Calculated properties

Q: What does HSE06 give for La on Hf's site next to interstitial H in HfZrO4 (space group Pc) (polar orthorhombic phase, Hf and Zr in alternate (001) planes, charge -1, spin 1/2, about C1 symmetry, nucleus: Zr with 7 O at 2.07 to 2.30 Å, with the most spin) (remark: this charge is never the stable one)?
A: The ∫(ρ↑ − ρ↓) dV over the atom's Voronoi cell is 0.315 electrons, the spin-up minus spin-down s occupation in the atom's PAW sphere is 0.029 electrons, the p-orbital spin population in the atom's PAW sphere is 0.004 electrons, the d-orbital spin population in the atom's PAW sphere is 0.235 electrons and the Nf↑ − Nf↓ in the atom's PAW sphere is 0.001 electrons.

Q: What does r2SCAN+rVV10 give for the band of the bend of CH bonded to two C and Rh (mixed with the C-C stretch of CH bonded to two C and Rh; the 3rd highest in wavenumber of 6 such; 2 modes per cell) at the reacting site before the step C5H5* + H* → CpH (earlier: CpH dissociates at a bond to H) on clean Rh(111) (1.0 nm² cell) (remark: not checked against measurements)?
A: The infrared intensity per cell for polarization perpendicular to the surface is 0.4 km/mol.

Task: estimate the HISS result for Sn on Ga's site next to interstitial F in InGaZnO4 (space group P2/m) (with its cations ordered, net spin 1 μB at charge +1 and 0 μB at charge 0) (remark: such values missed their lab check).
Answer: Franck–Condon shift dFC in charge state 0, from the geometry of charge state +1 2.06 eV

Task: estimate the optB86b-vdW on r2SCAN geometries result for interstitial Os in WSi2 (space group I4/mmm) (remark: not checked against measurements; may not be converged with the cell's size).
Answer: Os defect formation energy (reference: elemental bulk Os) 6.01 eV